Computed values

Within r2SCAN+U+rVV10, triclinic RbTiSn2Cl8 (P-1) is found to have a magnitude of e²qQ/h at the Ti site of 27.7 MHz, a highest Ti NQR frequency of 5.48 MHz, an electric field gradient Vzz at Sn of -10.4 ×10²¹ V/m² and an EFG asymmetry parameter η at the Sn site of 0.11.

Rh3BiTe (Pmc21) was studied in r²SCAN, where its electric field gradient Vzz at Bi equals 52.4 ×10²¹ V/m², its EFG asymmetry parameter η at the Bi site equals 0.19, its magnitude of e²qQ/h at the Bi site equals 535 MHz, its highest Bi NQR frequency equals 88.9 MHz, its electric field gradient Vzz at Te equals -11.7 ×10²¹ V/m² and its EFG asymmetry parameter η at the Te site equals 0.43.